DFT results

Within rev-vdW-DF2, CH2(a) → CH(a) + H(a) on the Si-terminated (10-12) face of TaSi2 (remark: this method missed its lab check; the surface itself rearranges) is found to have a transition-state energy relative to the adsorbed reactant of 0.52 eV.

Ti(cyclo[CCHCHCHCH])Cp adsorbed on Si-terminated C54-TiSi2(111) was studied in rev-vdW-DF2, where its shortest Ti–Si bond length between adsorbate and surface equals 2.71 Å, its minimum Ti-Ti bond length between adsorbate and surface equals 2.91 Å, its shortest C–Si bond length between adsorbate and surface equals 1.94 Å, its shortest C–Ti bond length between adsorbate and surface equals 2.46 Å, its d_max(Ti-C) within the adsorbate equals 2.43 Å and its longest intra-adsorbate C-C bond length equals 1.46 Å.

defective TiO2 (structure type α-PbO2) with 1 O missing and 2 Ti substituted by Al in 16 f.u. (most stable arrangement identified, P1 cell fully relaxed at 0 GPa) was studied in HSE06 on r2SCAN+rVV10 geometries (remark: not checked against measurements; the α-PbO2-type cell's phonons weren't tested), where its calculated VBM–CBM gap equals 4.19 eV.

Within RPBE + Boltzmann transport with electron-phonon scattering, PtTe in R-3m, #166 (remark: the same calculation in r2SCAN missed its lab check on Hall coefficients for a constant mean free path; without dispersion, so weakly bound layers or chains may lie too far apart) is found to have a 295 K ordinary Hall coeff. (low field, B along a, − for electrons, + for holes) of 2.05 ×10⁻¹⁰ m³/C, a RH (ordinary, B → 0, B ∥ c, T = 295 K, negative if electron-like) of 2.90 ×10⁻¹⁰ m³/C, an ordinary ⟨RH⟩ (295 K, B → 0, orientation average) of 2.33 ×10⁻¹⁰ m³/C and a phonon-limited μH at 295 K (from directional averages) of 14 cm2/V·s.

Within PBEsol ΔSCF on r2SCAN+rVV10 geometries, a C atom (in C4H10AlO4; bonded to 3 H and C; one of 2 alike) of the adsorbed product of the step O-AlMe(OiPr)* + O3 → O-Al(OiPr)(OOOMe)* (earlier: AlMe2(OiPr) monomer binds at O-H and loses Me as CH4) on silanol-terminated SiO2 (α-cristobalite, (101) face) with 4.9 single ≡Si–OH sites per nm² (adsorption density 0.61 nm⁻²) (remark: its lab check passed, but had no case like this; the product may have lower forms) is found to have a C 1s core-electron binding energy (CEBE) from the adsorbate-free substrate's vacuum level on a scale anchored to one measured line of 290.03 eV.

Bis(2,4-dimethylpentadienyl)ruthenium adsorbed on a full inhibitor layer of acetic acid (bound by AcOH → C2H3O2* + ½ H2; 7.6 per nm²) on bare Ru(0001) (1.57 nm² cell, gas at 10 Pa) was studied in transition-state theory on optB88-vdW//r2SCAN+rVV10 (remark: not checked against measurements; with estimated vibrations), where its log10(θ) at adsorption-desorption equilibrium for the intact molecule, 250 °C, reactions ignored equals -9.5.

Within harmonic transition-state theory on rev-vdW-DF2, Al(CH3)Br2* → Al(CH3)Br* + Br* on Mo(111) (remark: this method missed its lab check on barriers) is found to have a 200 °C forward rate constant, log10(k/s⁻¹) of 10.3, a 300 °C forward rate constant, log10(k/s⁻¹) of 10.7, a 400 °C forward rate constant, log10(k/s⁻¹) of 10.9, a log10 kb (s⁻¹ per site, unit coverages) at 300 °C of 7.5 and a log10 of the reaction probability per gas-surface collision at 300 °C of 0.0.

Within rev-vdW-DF2//r2SCAN+rVV10, the reaction (O)2Zr(NMe2)2* + H2O → (O)2Zr(NMe2)(OH)* + HNMe2 (co-reactant's ligand exchange; following O-H* + Zr(NMe2)4 → O-Zr(NMe2)3* + HNMe2 and then O-H* + O-Zr(NMe2)3* → (O)2Zr(NMe2)2* + HNMe2; the grafted Zr is bonded to four O of the surface) on hydroxylated monoclinic ZrO2(-111), with 4.5 bridging OH per nm² (1.33 nm² cell) (remark: r2SCAN+rVV10 missed its lab check on barriers; a higher saddle may lie on the way; the saddle covers only a later part of the step) is found to have an activation energy from the start of the reaction path of 0.20 eV, an apparent barrier referenced to separated reactants of -1.17 eV, a backward barrier from an intermediate of 0.24 eV and an Ea,overall incl. desorption (largest energy increase from any state to a later one) of 1.43 eV.

Within r2SCAN+rVV10, the polar Pca2₁ phase of ZrO2 with 3.12 cat.% Ba and compensating vacancies on 1.56% of O sites (biaxially strained (+2%) (001) film, single Zr31BaO63 SQS, coherent polarization reversal by exchange of the polar and nonpolar spacer layers) (remark: not checked against measurements) is found to have an energy barrier for polarization reversal of 24.4 meV per formula unit, an energy of the polarization-reversed state with respect to the starting state, for a fixed dopant arrangement of 19.1 meV per formula unit and a c-axis spontaneous polarization, half the polarization change on switching of 40.7 μC/cm2.

gaseous Rh(chd) (name: (1,3-cyclohexadiene)rhodium) was studied in ωB97M-V without VV10//ωB97X-D3(BJ) (remark: not checked against measurements), where its electronic contribution to the mean static polarizability equals 15.1 Å³.

4H-SiC (P63mc) with Ga on 1.56% of the Si sites (7.6×10²⁰ cm⁻³) (periodic array of neutral dopants, site beside 4 C (hexagonal), at the undoped r2SCAN lattice, site symmetry 3m, no spin-orbit coupling) was studied in HSE06 on r2SCAN geometries (remark: not checked against measurements; another form is close in energy, and other methods may prefer it), where its Fermi level position below the VBM in a rigid-band model of the undoped host with the same number of holes equals 0.139 eV and its g(EF) of the undoped host in the rigid-band model at equal hole concentration equals 8.2e+21 per eV per cm³.

An O atom (bonded to 1 In, 1 Ga and 1 Zn; 3.63 Å from the defect) at interstitial H (charge -1; as H on metal; nearest metals Zn at 1.7 Å, Ga at 1.8 Å, Zn at 2.7 Å, Ga at 2.9 Å and Zn at 3.0 Å) in amorphous InGaZnO4 was studied in DFT-r2SCAN (remark: not checked against measurements; a learned potential made the glass; usually not the lowest form at this charge; without the cell's charged background, about 0.2 eV higher per unit of positive charge; with the core hole its sign may differ), where its initial-state O 1s core-level shift (CLS) from the mean O binding energy in the defect-free film equals 0.08 eV and its initial-state O 1s core-level binding energy shift relative to the same atom in the defect-free structure equals -0.10 eV.

Within r2SCAN ΔSCF on HSE06 geometries, an O atom (bonded to 1 Al at 1.75 Å, 1 Ga at 1.85 Å and 1 Zn at 1.97 Å; 3.9 Å from the defect's centre; 0.2 Å into the amorphous InGa3Zn2O8 from the interface) at an O vacancy with added 2 H (charge +2; 0.9 Å into the amorphous InGa3Zn2O8 from the interface) in a stack of a-Al2O3 on a-InGa3Zn2O8 (remark: atoms' shifts narrowly missed their lab check; one small model of the interface; includes a wider rearrangement of the stack) is found to have an O 1s BE shift (reference: mean peak position inside the amorphous InGa3Zn2O8, defect absent) of -0.15 eV.

An O atom (of a hydroxyl; neighbours Ga at 1.92 Å (which has 5 O), Zn at 2.07 Å (5 O); H at 0.971 Å; 0.97 Å from the defect) at interstitial H (charge -1; as a hydroxyl; nearest metals Ga at 2.4 Å, Zn at 2.5 Å, Zn at 2.5 Å, In at 2.6 Å and Ga at 2.8 Å) in amorphous 1:2:1 indium-gallium-zinc oxide was studied in DFT-r2SCAN (remark: not checked against measurements; a learned potential made the glass; metals trap two of the electrons, and in HSE06 such forms are almost never as stable as charge +1; without the cell's charged background, about 0.2 eV higher per unit of positive charge; with the core hole its sign may differ), where its initial-state O 1s core-level shift (CLS) from the mean O binding energy in the defect-free film equals 0.78 eV and its initial-state O 1s core-level binding energy shift relative to the same atom in the defect-free structure equals 1.00 eV.

Within ωB97M-V//PBE0-D3(BJ), the gas-phase reaction SiF4 + H2O → SiF3(OH) + HF is found to have a 298 K reaction enthalpy of 28.9 kJ mol⁻¹, a reaction free energy at 298 K and 1 bar of 24 kJ mol⁻¹, a reaction free energy at 500 K and 1 bar of 20 kJ mol⁻¹ and a reaction free energy at 700 K and 1 bar of 16 kJ mol⁻¹.

Within r2SCAN+rVV10, the reaction HfCp(NMe2)3 → C11H22HfN3* + H* (by C-H scission; HfCp(NMe2)3 = (cyclopentadienyl)tris(dimethylamido)hafnium) at a full inhibitor layer of 1-hexyne (bound by BuCCH → C6H9* + ½ H2; 5.4 per nm²) on bare W(110) (1.48 nm² cell) (remark: not checked against measurements; from a constrained structure, not a true saddle) is found to have a transition-state energy referenced to the reactants at infinite separation of 4.52 eV, a barrier height measured from the adsorbed state of 5.16 eV and a shift of the transition-state energy by the inhibitor, inhibited less uninhibited surface, each at its best site of 7.73 eV.

the reaction SiH4* + Cl* → SiH3* + HCl* on Ni/Si-terminated NiSi(010) (axes b < a < c) was studied in harmonic transition-state theory on optB88-vdW//rev-vdW-DF2 (remark: the same calculation in rev-vdW-DF2 missed its lab check on barriers), where its log10 of the forward rate constant in s⁻¹ at 200 °C, per site at unit coverages equals 0.8, its log10 of the forward rate constant in s⁻¹ at 300 °C, per site at unit coverages equals 3.0 and its log10 of the forward rate constant in s⁻¹ at 400 °C, per site at unit coverages equals 4.6.

HexSH adsorbed on amorphous Al2O3 with 7.2 OH per nm² (coverage 0.45 per nm², intact) was studied in RPBE-D3//r2SCAN+rVV10 (remark: not checked against measurements; one small patch, and a learned potential made the glass; the surface is metastable, as it has a lower form), where its E_slab+ads − E_slab − E_ads,free equals -1.04 eV.

Within transition-state theory on ωB97M(2)//PBE0-D3(BJ), the gas-phase reaction AlH2(NEt2) → AlH + HNEt2 (remark: not checked against measurements; the program warned about an electronic state) is found to have a common logarithm of the unimolecular rate coefficient in the high-pressure limit (s⁻¹), 200 °C of -18.2, a common logarithm of the unimolecular rate coefficient in the high-pressure limit (s⁻¹), 300 °C of -12.7 and a common logarithm of the unimolecular rate coefficient in the high-pressure limit (s⁻¹), 400 °C of -8.8.

Within LAK on r2SCAN geometries, an O vacancy (charge +1; the missing O was bonded to 2 Ga and 1 Zn; nearest metals Ga at 1.7 Å, Ga at 1.8 Å, Zn at 2.2 Å, Zn at 3.0 Å and Ga at 3.0 Å) in amorphous Ga-Zn oxide (Ga:Zn = 2:1) (remark: not checked against measurements; a learned potential made the glass; this form is never the stable one in HSE06) is found to have a standard deviation of the full EPR spectrum due to In, Ga and H hyperfine splittings of 62.1 mT, an rms width of the whole ESR spectrum from In, Ga and H hyperfine coupling with the dominant nucleus omitted of 15.6 mT and a normalized participation ratio of the spin density (~170-atom cell) of 0.048.

bilayer ZrSe2 in antiparallel alignment as it slides from the AbC AcB to the AbC BaC configuration (ε_biaxial = +4%, registry given bottom first, anions in caps) was studied in optB86b-vdW (remark: not checked against measurements; sensitive to the choice of valence shells), where its interlayer binding energy per unit area equals 19.87 meV/Å^2, its interlayer sliding barrier equals 14.29 meV per unit cell, its interlayer sliding barrier per unit area equals 1.077 meV/Å^2 and its maximum lateral force per unit area during interlayer sliding equals 240 MPa.

Cd3In in Pm-3m was studied in RPBE + Boltzmann transport (remark: the same calculation in r2SCAN missed its lab check; the lattice has imaginary phonons at 295 K in one or more functionals), where its electron mean free path λ at 295 K, from the ρλ product and the phonon-limited resistivity equals 6.73 nm and its current-weighted electron mean free path at 295 K equals 7.00 nm.

Within PBEsol ΔSCF on HSE06 geometries, an Al atom (bonded to 4 O at 1.76 to 1.85 Å; 4.3 Å into the amorphous Al2O3 from the interface) in a stack of Al2O3 (amorphous) on In2O3(001) (bixbyite) (remark: atoms' shifts narrowly missed their lab check; one small model of the interface; the frozen core made Al's shifts 12% off in test molecules) is found to have a ΔEB(Al 2p) referenced to the average line position inside the a-Al2O3 layer of 0.38 eV, an initial-state Al 2p core-level shift with respect to the average line position inside the a-Al2O3 of 0.35 eV and an Al 2p binding-energy shift due to final-state effects (reference: average line inside the amorphous Al2O3 film) of 0.03 eV.

Within rev-vdW-DF2//r2SCAN+rVV10, the reaction O-[C5H13O2Si]* + Hf(NMe2)4 → O-Hf(NMe2)3* + [C5H13O2Si]NMe2 (Hf(NMe2)4 = tetrakis(dimethylamido)hafnium) at a full inhibitor layer of trimethoxy(propyl)silane (bound by Si(nPr)(OMe)3 + H* → SiC5H13O2* + CH4O; 1.6 per nm²) on amorphous Ta2O5 surface bearing 4.7 OH groups per nm² (supercell area of 1.27 nm²) (remark: not checked against measurements; one patch of a glass that a learned potential made; other bonds change too; the slab has a lower form) is found to have an E(adsorbed products) − E(separated reactants) of -0.31 eV.